r2SCAN+rVV10 with PBEsol's Born charges and ε∞ predicts that a rutile cell of 16 TiO2 formula units with 2 Ti replaced with In and 1 O atom removed (lowest arrangement found, stress-free, space group P1, the ideal rutile cell's axes a ≤ b, single domain at 0 K and fixed strain) (remark: this method missed its lab check; the rutile cell can't hold a distortion that may lower it; undoped rutile TiO2 comes out much too soft) has a minimum principal static relative permittivity of 34.4, an intermediate principal value of the static permittivity tensor of 81.2 and a largest principal static dielectric constant of 150.

DFT-PBEsol predicts that CaTiO3 in the perovskite structure with 2 Bi and 2 Sc substituting for Ca and Ti, respectively, per 8 f.u. (one quasi-random cell, stress-free, space group P1, pseudocubic axes a ≤ b ≤ c, single domain at 0 K and fixed strain) (remark: the same calculation in r2SCAN+rVV10 missed its lab check; the perovskite cell's tilts and polarity may come from its cation order; the cell is polar, so this may be a frozen ferroelectric's response; r2SCAN+rVV10 overestimates undoped CaTiO3's permittivity) has a minimum principal static relative permittivity of 66.7, an intermediate principal value of the static permittivity tensor of 69.7 and a largest principal static dielectric constant of 97.5.

r2SCAN+rVV10 with PBEsol's Born charges and ε∞ gives perovskite KTaO3:Nb (4 Nb_Ta per 8 f.u.) (one quasi-random cell, stress-free, space group Cc, pseudocubic axes a ≤ b ≤ c, single domain at 0 K and fixed strain) (remark: this method missed its lab check; the cell is polar, so this may be a frozen ferroelectric's response; the soft mode is very sensitive to the pseudopotentials) a minimum principal static relative permittivity of 79.7, an intermediate principal value of the static permittivity tensor of 116 and a largest principal static dielectric constant of 120.

DFT-PBEsol gives a perovskite (SrZrO3)_8 cell with Al occupying 1 and Ta occupying 1 of the Zr positions (lowest arrangement found, stress-free, space group P-1, pseudocubic axes a ≤ b ≤ c, single domain at 0 K and fixed strain) (remark: the same calculation in r2SCAN+rVV10 missed its lab check) a minimum principal static relative permittivity of 33.8, an intermediate principal value of the static permittivity tensor of 36.5 and a largest principal static dielectric constant of 80.1.

DFT-PBEsol gives SrTiO3 in the perovskite structure with 6 Ca and 6 Zr substituting for Sr and Ti, respectively, per 8 f.u. (one quasi-random cell, stress-free, space group P1, pseudocubic axes a ≤ b ≤ c, single domain at 0 K and fixed strain) (remark: the same calculation in r2SCAN+rVV10 missed its lab check; the perovskite cell's tilts and polarity may come from its cation order; the cell is polar, so this may be a frozen ferroelectric's response; omits the quantum motion that keeps real SrTiO3 non-polar) a minimum principal static relative permittivity of 31.8, an intermediate principal value of the static permittivity tensor of 47.3 and a largest principal static dielectric constant of 83.4.

DFT-PBEsol gives a perovskite (BaTiO3)_8 cell with Ga occupying 1 and Ta occupying 1 of the Ti positions (lowest arrangement found, stress-free, space group Cm, pseudocubic axes a ≤ b ≤ c, single domain at 0 K and fixed strain) (remark: the same calculation in r2SCAN+rVV10 missed its lab check; the cell is polar, so this may be a frozen ferroelectric's response) a minimum principal static relative permittivity of 36.2, an intermediate principal value of the static permittivity tensor of 70.5 and a largest principal static dielectric constant of 78.1.

DFT-PBEsol predicts that perovskite SrHfO3:Sn (6 Sn_Hf per 8 f.u.) (one quasi-random cell, stress-free, space group P-1, pseudocubic axes a ≤ b ≤ c, single domain at 0 K and fixed strain) (remark: the same calculation in r2SCAN+rVV10 missed its lab check) has a minimum principal static relative permittivity of 17.8, an intermediate principal value of the static permittivity tensor of 19.7 and a largest principal static dielectric constant of 20.1.

DFT-PBEsol gives SrZrO3 in the perovskite structure with 1 Ga and 1 F substituting for Zr and O, respectively, per 8 f.u. (lowest arrangement found, stress-free, space group P1, pseudocubic axes a ≤ b ≤ c, single domain at 0 K and fixed strain) (remark: the same calculation in r2SCAN+rVV10 missed its lab check; the cell is polar, so this may be a frozen ferroelectric's response) a minimum principal static relative permittivity of 28.6, an intermediate principal value of the static permittivity tensor of 31.1 and a largest principal static dielectric constant of 41.1.

DFT-PBEsol predicts that rutile-type TiO2 with 1 substitutional Zn on the Ti sublattice and 2 interstitial H per 16-formula-unit cell (lowest arrangement found, stress-free, space group P1, the ideal rutile cell's axes a ≤ b, single domain at 0 K and fixed strain) (remark: the same calculation in r2SCAN+rVV10 missed its lab check; the rutile cell can't hold a distortion that may lower it; a very soft mode makes the permittivity uncertain along one axis; functionals disagree over twofold along one direction; functionals disagree on whether it's polar; the cell is polar, so this may be a frozen ferroelectric's response; undoped rutile TiO2 comes out much too soft) has a minimum principal static relative permittivity of 124, an intermediate principal value of the static permittivity tensor of 193 and a largest principal static dielectric constant of 600.

r2SCAN+rVV10 with PBEsol's Born charges and ε∞ predicts that rutile-type TiO2 with 1 substitutional Y on the Ti sublattice and 1 interstitial Li per 16-formula-unit cell (lowest arrangement found, stress-free, space group P1, the ideal rutile cell's axes a ≤ b, single domain at 0 K and fixed strain) (remark: this method missed its lab check; the rutile cell can't hold a distortion that may lower it; undoped rutile TiO2 comes out much too soft) has a minimum principal static relative permittivity of 105, an intermediate principal value of the static permittivity tensor of 128 and a largest principal static dielectric constant of 210.

DFT (LDA) predicts that CaTiO3 in the perovskite structure with 4 Bi and 4 Sc substituting for Ca and Ti, respectively, per 8 f.u. (one quasi-random cell, stress-free, space group Cc, pseudocubic axes a ≤ b ≤ c, single domain at 0 K and fixed strain) (remark: the same calculation in r2SCAN+rVV10 missed its lab check; the perovskite cell's tilts and polarity may come from its cation order; the cell is polar, so this may be a frozen ferroelectric's response; r2SCAN+rVV10 overestimates undoped CaTiO3's permittivity) has a minimum principal static relative permittivity of 45.9, an intermediate principal value of the static permittivity tensor of 46.0 and a largest principal static dielectric constant of 55.9.

r2SCAN+rVV10 with PBEsol's Born charges and ε∞ predicts that a (110) superlattice composed of the perovskites SrTiO3 and CaTiO3 (2 and 2 cation planes in turn, stress-free, space group P-1, pseudocubic axes a ≤ b, single domain at 0 K and fixed strain) (remark: this method missed its lab check; a very soft mode makes the permittivity uncertain normal to the layers; functionals disagree over twofold along one direction; omits the quantum motion that keeps real SrTiO3 non-polar) has a minimum principal static relative permittivity of 205, an intermediate principal value of the static permittivity tensor of 520 and a largest principal static dielectric constant of 750.

DFT (LDA) gives CaTiO3 in the perovskite structure with 1 Na and 1 Nb substituting for Ca and Ti, respectively, per 8 f.u. (one quasi-random cell, stress-free, space group P1, pseudocubic axes a ≤ b ≤ c, single domain at 0 K and fixed strain) (remark: the same calculation in r2SCAN+rVV10 missed its lab check; the perovskite cell's tilts and polarity may come from its cation order; the cell is polar, so this may be a frozen ferroelectric's response; r2SCAN+rVV10 overestimates undoped CaTiO3's permittivity) a minimum principal static relative permittivity of 99.9, an intermediate principal value of the static permittivity tensor of 150 and a largest principal static dielectric constant of 236.